First-principles data

Crystal, Symmetry, Case, Functional, Remark, Result, experimental value
GaBN₂, P4̄m2, -, MACE-MPA-0 (machine-learned potential), -, elastic constant C44 179.6 GPa; Poisson's ratio (Hill average) 0.248; Vickers hardness (empirical estimate) 21.34 GPa; longitudinal speed of sound in a polycrystal 8.909 km/s; transverse speed of sound in a polycrystal 5.155 km/s; elastic Debye temperature 835.6 K, -
CuRhCa₃, P2₁/m, "(100) biaxial strain, ε = -0.8%", PBEsol, -, volume 24 Å³/atom, -
InZnY, Imm2, -, HSE06, doubtful: it includes the strain energy of another functional's geometry, formation energy -0.5 eV/atom, -
UNa₄O₅, I4/m, under uniaxial strain of +0.75% in the [001] direction, PET-OMat-S (machine-learned potential), -, "energy relative to the unstrained cell 0.294 meV/atom; uniaxial stress, positive in tension 0.889 GPa", -
Ti7Co, Pm-3, -, HSE06, -, density of states within about 0.2 eV of the Fermi level 1.010 states/eV per atom, -
SrCa3Po4, Pm-3m, -, r²SCAN, -, calculated band gap 1.9 eV, -
Ni₂Ba₃O₆, I4/mmm, "(100) biaxial strain, ε = -0.8%", PBEsol, -, "density of states within about 0.4 eV of the Fermi level 0.620 states/eV per atom; spin polarisation near the Fermi level -0.01 %; largest spin moment on one atom 0.530 μB; energy relative to the unstrained cell 1.002 meV/atom; mean in-plane stress, positive in tension -1.191 GPa", -
TiPt₅Ge₃, Amm2, -, PET-OMat-S (machine-learned potential), without LO-TO splitting, highest zone-center phonon frequency 240 cm-1, -
RhTeBr, P3m1, -, r2SCAN+rVV10, -, mean electron effective mass 0.87 m_e, -
WNb₁₁, Immm, under uniaxial strain of -1.5% in the [010] direction, r²SCAN, -, "density of states within about 0.4 eV of the Fermi level 1.263 states/eV per atom; energy relative to the unstrained cell 0.708 meV/atom; uniaxial stress, positive in tension -0.655 GPa", -
GaTlLi₂Se₄, C2, -, PET-OMAD-S (machine-learned potential), -, volume 25 Å³/atom, -
NbFePb₂O₆, Fm3̄m, under uniaxial strain of +2.4% in the [110] direction, MVS, not the ground state, net magnetic moment 0.5 μB/atom, -
W₂GePt₃, Cm, -, PBEsol, -, volume 15 Å³/atom, -
cubic cesium lead chloride, -, "(001) biaxial strain, ε = -2%", PBEsol, -, mean electron effective mass 0.23 m_e, -
GaCuPd₂, P4/mmm, "(001) biaxial strain, ε = +1.6%", HISS, -, "density of states within about 0.2 eV of the Fermi level 0.161 states/eV per atom; mean Fermi velocity 8.287 10⁵ m/s; energy relative to the unstrained cell 3.973 meV/atom; mean in-plane stress, positive in tension 2.329 GPa", -
Mg2InN, R-3m, -, LDA, -, volume 16 Å³/atom, -
NiFeY₂Ge₄, Amm2, -, PBEsol, -, lattice constant a 4.112 Å; lattice constant b 4.100 Å; lattice constant c 16.47 Å; density 6.974 g/cm³; mean distance to the nearest neighbour 2.475 Å, -
AuPt₄CrP, P4/mmm, in the CrPt₄CoP lattice, PBEsol, -, transverse speed of sound in a polycrystal 2.211 km/s; elastic Debye temperature 307.8 K, -
FeCo2Cd, P4/mmm, -, r²SCAN, -, calculated band gap 0.0 eV, -
MoTiHf₄, Amm2, P = 2 GPa, optB88-vdW, -, density of states within about 0.2 eV of the Fermi level 1.199 states/eV per atom, -
Ga₂Au₃, P3̄m1, -, OFR2, -, calculated band gap 0.0 eV, -
Cu₂PtSc, P4/mmm, -, r²SCAN, -, volume 15 Å³/atom, -
PbS (lead(II) sulfide), Amm2, "(001) biaxial strain, ε = +1%", sX-LDA, -, calculated smallest direct gap 0.822 eV, "unstrained PbS (rocksalt, Fm-3m): smallest direct gap 0.41 eV (300 K, direct)"
ZnAu₂Ba₂, C2/m, "(001) biaxial strain, ε = -0.8%", HSE06, -, volume 31 Å³/atom, -